Compound, Space group, System, lab value, Method, Result
Fe6Ge2Si, P-62m, -, -, r2SCAN, maximum magnetic moment on an individual atom 2.64 μB; spontaneous magnetization 1.40 T; magnitude of the spin polarization at the Fermi level 52 %; energy of the lowest non-ferromagnetic order relative to the ferromagnetic state 50 meV per magnetic atom
Be6SiP2S, P-4m2, -, -, r²SCAN+rVV10, average volume per atom 13.1 A^3/atom
CaAgCuCl4, P4122, -, -, r2SCAN, ΔH_f -1.50 eV/atom
Ni7O8, Fm-3m, -, -, HSE06, maximum magnetic moment on an individual atom 1.68 μB; spontaneous magnetization 0.00 T; energy of the lowest non-ferromagnetic order relative to the ferromagnetic state -101 meV per magnetic atom
Ca3Ag4Si3, Cmc21, -, -, r2SCAN, ΔH_f -0.37 eV/atom
NiBe2, Fd-3m, -, -, r2SCAN, magnetic moment 0.00 μB/atom
MgZr2O5, Cmcm, -, -, "G₀W₀@r²SCAN, before the exciton", "calculated QP gap E_g (G₀W₀, no e–h interaction) 6.88 eV"
lithium chloride, F-43m, -, LiCl (phase not stated): band gap 9.4 eV (minimum gap), HSE06, calculated bandgap 7.45 eV
Co2Te3, R-3, -, -, r²SCAN+rVV10, magnetic moment 0.00 μB/atom
Fe4Rh3Pt, I4/mmm, -, -, r2SCAN, magnetic moment 0.00 μB/atom
Ru3Ge7, Im-3m, (211) surface, -, r2SCAN, surface energy σ 1.21 J/m2
palladium(II) disulfate (100), Cmcm, -, -, r²SCAN+rVV10, surface energy σ 0.15 J/m2